First-principles data

CCCHCHCC adsorbed on Mo(110) / r2SCAN+rVV10//rev-vdW-DF2 (remark: the same calculation in rev-vdW-DF2 missed its lab check) / formation energy with CH<sub>4</sub>(g) and H<sub>2</sub>(g) as reference states 5.62 eV
F on O's site in amorphous Ga-Zn oxide (Ga:Zn = 1:5), at an O site originally bonded to Ga at 1.82 Å, Zn at 1.94 Å, Zn at 2.07 Å, Zn at 2.11 Å, Fermi level at the conduction band minimum, against ½F2 and ½O2 / HSE06 (relaxed in HSE06) (remark: a learned potential made the glass; not checked against measurements; one site in one model) / defect formation energy, q = +1 -0.55 eV